{"formula": "tetragonal scheelite BiVO4", "xc": "r2SCAN", "ω_max [cm⁻¹]": 887, "maximum ω_LO(Γ) [cm⁻¹]": 887, "arithmetic mean of the phonon frequencies [cm⁻¹]": 344, "θ_D (from mean phonon frequency) [K]": 660, "largest phonon band gap [cm⁻¹]": 230, "E_ZPE [meV atom⁻¹]": 64.0}
{"formula": "K2MoO2(P2O7)", "sg": "C2/c, No. 15", "xc": "r2SCAN", "ω_max [cm⁻¹]": 1245, "maximum ω_LO(Γ) [cm⁻¹]": 1245, "arithmetic mean of the phonon frequencies [cm⁻¹]": 446, "θ_D (from mean phonon frequency) [K]": 855, "largest phonon band gap [cm⁻¹]": 142, "E_ZPE [meV atom⁻¹]": 82.9}
{"formula": "Cs2AgPbF6", "sg": "Fm-3m, No. 225", "xc": "r2SCAN", "remark": "may be too low, without LO-TO splitting", "ω_max [cm⁻¹]": 358}
{"formula": "RhAs", "sg": "Pnma, No. 62", "xc": "r2SCAN", "ω_max [cm⁻¹]": 265, "arithmetic mean of the phonon frequencies [cm⁻¹]": 161, "θ_D (from mean phonon frequency) [K]": 310, "largest phonon band gap [cm⁻¹]": 0, "E_ZPE [meV atom⁻¹]": 30.0, "c_V(298 K) [J g⁻¹ K⁻¹]": 0.265}
{"formula": "CsUO2(NO3)3", "sg": "R-3c", "xc": "r2SCAN", "ω_max [cm⁻¹]": 1577, "maximum ω_LO(Γ) [cm⁻¹]": 1577, "arithmetic mean of the phonon frequencies [cm⁻¹]": 502, "θ_D (from mean phonon frequency) [K]": 963, "largest phonon band gap [cm⁻¹]": 437, "E_ZPE [meV atom⁻¹]": 93.3}
{"formula": "Ag3SbS4", "sg": "I-42m", "xc": "r2SCAN", "ω_max [cm⁻¹]": 360, "maximum ω_LO(Γ) [cm⁻¹]": 355, "arithmetic mean of the phonon frequencies [cm⁻¹]": 158, "θ_D (from mean phonon frequency) [K]": 303, "largest phonon band gap [cm⁻¹]": 65, "E_ZPE [meV atom⁻¹]": 29.4}
{"formula": "KMn(CN)3", "sg": "P2_1/c, No. 14", "xc": "r2SCAN", "ω_max [cm⁻¹]": 2106, "arithmetic mean of the phonon frequencies [cm⁻¹]": 503, "θ_D (from mean phonon frequency) [K]": 966, "largest phonon band gap [cm⁻¹]": 1431, "E_ZPE [meV atom⁻¹]": 93.6, "c_V(298 K) [J g⁻¹ K⁻¹]": 0.845}
{"formula": "Na5TaO5", "sg": "C2/c, No. 15", "xc": "r2SCAN", "ω_max [cm⁻¹]": 766, "arithmetic mean of the phonon frequencies [cm⁻¹]": 300, "θ_D (from mean phonon frequency) [K]": 575, "largest phonon band gap [cm⁻¹]": 32, "E_ZPE [meV atom⁻¹]": 55.7, "c_V(298 K) [J g⁻¹ K⁻¹]": 0.600}
{"formula": "La2MgPtO6", "sg": "R-3, No. 148", "xc": "r2SCAN", "ω_max [cm⁻¹]": 705, "maximum ω_LO(Γ) [cm⁻¹]": 699, "arithmetic mean of the phonon frequencies [cm⁻¹]": 325, "θ_D (from mean phonon frequency) [K]": 623, "largest phonon band gap [cm⁻¹]": 73, "E_ZPE [meV atom⁻¹]": 60.4}
{"formula": "brannerite-type MnV2O6", "sg": "C2/m", "xc": "r2SCAN+U", "ω_max [cm⁻¹]": 947, "maximum ω_LO(Γ) [cm⁻¹]": 947, "arithmetic mean of the phonon frequencies [cm⁻¹]": 394, "θ_D (from mean phonon frequency) [K]": 755, "largest phonon band gap [cm⁻¹]": 0, "E_ZPE [meV atom⁻¹]": 73.2}
{"formula": "K3PdH5", "sg": "P4/mbm, No. 127", "xc": "r2SCAN", "ω_max [cm⁻¹]": 1918, "arithmetic mean of the phonon frequencies [cm⁻¹]": 551, "θ_D (from mean phonon frequency) [K]": 1057, "largest phonon band gap [cm⁻¹]": 750, "E_ZPE [meV atom⁻¹]": 102.5, "c_V(298 K) [J g⁻¹ K⁻¹]": 0.635}
{"formula": "YPdF6", "sg": "P-1, No. 2", "xc": "r2SCAN", "ω_max [cm⁻¹]": 621, "maximum ω_LO(Γ) [cm⁻¹]": 621, "arithmetic mean of the phonon frequencies [cm⁻¹]": 256, "θ_D (from mean phonon frequency) [K]": 490, "largest phonon band gap [cm⁻¹]": 0, "E_ZPE [meV atom⁻¹]": 47.5}